Computed values

the dissociation of Si(CH₃)₃(OC(CF₃)(CHC(CF₃)(O)))* into Si(CH₃)₂(OC(CF₃)(CHC(CF₃)(O)))* and CH₃* on Cu(111) was studied in RPBE//rev-vdW-DF2, where its energy of the activated complex relative to the reactant in the gas phase equals 3.79 eV.
An O atom (bonded to 3 Ga at 1.86 to 1.93 Å) (the higher in coupling of 2 such) in amorphous Ga₂O₃ (a-Ga₂O₃) (non-defective cell, melt-quench realization 6) was studied in r2SCAN with semicore states (remark: such values missed their lab check; a learned potential made the glass), where its C_Q(¹⁷O) equals 6.61 MHz.
Within r2SCAN, an In atom (neighbours O at 2.04, 2.13, 2.13, 2.16 and 2.24 Å; H at 2.14 Å; nearest metal In at 3.05 Å; 2.14 Å from the defect) at an O vacancy holding one H (charge 0; as H on metal; the missing O was bonded to 3 In and 1 Ga; nearest metals Ga at 1.7 Å, In at 2.2 Å, In at 2.7 Å, In at 2.8 Å and Ga at 3.5 Å) in amorphous In-Ga oxide (In:Ga = 1:1) (remark: a learned potential made the glass; this form is never the stable one in HSE06) is found to have a s-orbital spin population in the atom's PAW sphere of 0.004 electrons, a p-electron spin moment of the atom within its PAW sphere of 0.005 electrons and a d spin density integrated over the atom's PAW sphere of 0.003 electrons.
CH₂CCH₂O* → CHCCH₂O* + H* on Co(0001) was studied in optB88-vdW//rev-vdW-DF2 (remark: not checked against measurements), where its energy of reaction with all species adsorbed separately equals -0.53 eV.
Within transition-state theory on rev-vdW-DF2 on r2SCAN+rVV10 geometries, 1H-WSe₂ monolayer (free-standing) with two nearest-possible Se vacancies on opposite faces, plus one S atom (remark: not checked against measurements; bonds of the sheet break open; only between two bound sites, not for getting free; assumes that the spin changes freely; leaving the opening costs more; rough, by a factor of ten or more; no tunnelling) is found to have a log10 of the hopping rate in 1/s over the barrier through the sheet, from the landing position at 25 °C of -26.1 and a log10 of the hopping rate in 1/s over the barrier through the sheet, from the landing position at 400 °C of -4.5.
Ca on In's site in InAl3As4 in P-43m (an ordered alloy) was studied in DD-RSH-CAM (remark: may be too deep; not converged with the cell's size; a lower state may be missing; this method missed its lab check on levels), where its full width at half maximum of the emission band at 300 K for electron capture at charge 0 equals 0.28 eV.
The band of the C-H stretch of CH3 bonded to two Si (the 2nd highest in wavenumber of 3 such; one mode per cell) at the reacting site after the step SiMe3(NMe2) → SiMe3* + NMe2* on bare β-Si3N4(0001) (1.5 nm² cell) was studied in PBEsol (remark: not checked against measurements; the product may have lower forms), where its IR intensity per cell with the field normal to the surface equals 11 km/mol.
layered hexagonal (held flat) AlN with Mg on 25% of the cation sites and Hf on 25% of the cation sites, with the dopants filling adjacent basal planes in turn (stress-free, Al24Mg12Hf12N48 cell) was studied in r2SCAN+rVV10, where its mean net Bader charge of Mg equals 1.71 e, its mean net Bader charge of Hf equals 2.34 e, its mean net Bader charge of Al equals 2.50 e and its mean net Bader charge of N equals -2.26 e.